LC-ωPBE-D3(BJ)/SMD//B3LYP-D4 run on aqueous-phase, H2PO4⁻-mediated Si–N hydrolysis of the SiN_x cluster model Si(NHSiH3)2(OH)-NHSiH3, 3 added explicit waters, c(etchant) = 1 mol/L, along the associative path (remark: this method missed its lab check; the change with temperature is unreliable; ωB97M-V's Si-N barriers are far below those from measured etch rates) finished: log₁₀(k_TST/s⁻¹) per bond (80 °C, [etchant] = 1 M) = 0.1, log₁₀(k_TST/s⁻¹) per bond (160 °C, [etchant] = 1 M) = 0.6